According to PBE+D3(BJ), Zn₄SSeTe₂ [P3m1, No. 156] has a computed widest gap near the Fermi level of 0.369 eV and a computed gap between filled and empty levels of 0.369 eV.

At the PBE level, a vanadium substitutional on hafnium in Li₂HfWO₆ [R3, No. 146] (1 out of 4) shows a computed widest gap near the Fermi level of 2.251 eV and a computed gap between filled and empty levels of 0.310 eV.

According to r²SCAN, the (100) surface of SrAl4 [I4/mmm] (11.0 Å film) has a mean distance to the nearest neighbour of 2.795 Å, a distance between the film's outermost nuclei of 9.143 Å and a shortest distance between two atoms of 2.614 Å.

At the MACE-MPA-0 (machine-learned potential) level, orthorhombic magnesium silicon nitride (100) [Pna2₁, No. 33] (7.9 Å slab) shows a surface energy of 2.01 J/m2.

At the optB88-vdW level, an As_Te center (site 1 of 3) in Pt₄Se₅Te₃ [P3m1, No. 156] (1 out of 9) (remark: doubtful: it includes the strain energy of another functional's geometry) shows a substitution energy of 0.03 eV.

According to PBEsol, a two-dimensional crystal of GST-124 [R3m, No. 160] (1 layer thick) has a computed smallest direct gap of 0.518 eV.

According to PBEsol, hcp calcium metal [P6₃/mmc, No. 194] has a lattice constant a of 3.841 Å, a lattice constant c of 6.377 Å, a density of 1.633 g/cm³, a mean distance to the nearest neighbour of 3.841 Å and a mean distance from Ca to its 12 nearest neighbours of 3.862 Å. Experiment gives it a = 3.98, c = 6.52 Å (β, hcp). Experiment gives Ca (α fcc, Fm-3m) a density of 1550 kg/m³ (298 K).

According to SCAN, caesium iodide (110) [Fm3̄m, No. 225] (13.5 Å slab) has an ionization energy of 5.35 eV. In experiments on CsI (Pm-3m), the ionisation energy is 6.45 eV (photoelectric threshold).

According to PET-MAD-S 1.6 (machine-learned potential), Pt₂Al₃ (101̄0) [P3̄m1, No. 164] (3.6 Å slab) has a surface energy of 2.06 J/m2.

At the HSEsol level, GaAlN₂ [Cm, No. 8] shows a computed widest gap near the Fermi level of 4.224 eV and a computed gap between filled and empty levels of 4.224 eV.

According to PBEsol, GaAl2N3 [Cm] has a lattice constant a of 11.48 Å, a lattice constant b of 3.136 Å and a lattice constant c of 7.419 Å.

According to WC, a Na_Hf center in HfZr₂N₃ [P3̄m1, No. 164] (with 25% sodium) has a density of states within about 0.4 eV of the Fermi level of 0.292 states/eV per atom.

At the LDA level, a V_Ta⁰ center in TaNbN₂ [P6̄m2, No. 187] (36-site supercell) shows a mean outward shift of the defect site's first shell of neighbours of 0.111 Å and a largest shift of a host atom of 0.153 Å.

At the PBEsol level, δ-hafnium(III) nitride shows a formation energy of -1.88 eV/atom. When it is measured, the formation enthalpy is -88.2 kcal/mol (B1, 298 K).

At the MACE-MPA-0 (machine-learned potential) level, Zr3TiO8 [I-42m] shows a volume of 11.5 Å³/atom.

At the PBE level, a B_Si center (site 2 of 2) in Ge₃Si₃N₈ [C2, No. 5] (1 out of 6) (remark: doubtful: it includes the strain energy of another functional's geometry) shows a substitution energy of 2.66 eV.

According to PET-MAD-S 1.6 (machine-learned potential), SnSi₂Ge₃ (010) [Imm2, No. 44] (H-terminated 12.1 Å slab) has a surface energy relative to the bulk and H2 molecules of 0.331 J/m².

According to HSEsol, TiSiN₂O [Cc, No. 9] has a computed smallest direct gap of 3.736 eV.

According to r²SCAN, NaYS2 [R-3m] has a formation energy of -2.17 eV/atom.

At the PBEsol level, zirconium oxide (100) [P4₂/nmc, No. 137] (5.4 Å slab) shows an electron affinity of 2.16 eV. When ZrO2 (phase not stated) is measured, the electron affinity is 2.5 eV.

At the r²SCAN level, Ta₃NbC₄ [C2/m, No. 12] shows a formation energy of -0.72 eV/atom.

At the PBEsol level, Ta substituting for Nb (site 1 of 3) in WNb3 [Pmmm] (under -0.8% of biaxial strain in the (100) plane ({110} on the underlying cubic axes), 8.33% Ta) shows a density of states within about 0.4 eV of the Fermi level of 0.991 states/eV per atom.

According to HSE06@PBE, InGaPAs (112̄0) [R3m, No. 160] (6.2 Å slab) has a computed band gap of 1.11 eV.

At the PBEsol level, Mg₃Zn₂CdO₆ [Pm, No. 6] shows a volume of 12.5 Å³/atom.